Compound  Space group  Method  Result
triclinic ZnInGa2AsS4  P1  r²SCAN+rVV10  formation energy ΔEcp relative to the most competing phases 31 meV per atom
orthorhombic La4Nb6O19  I222  r2SCAN  calculated electronic band gap 0.72 eV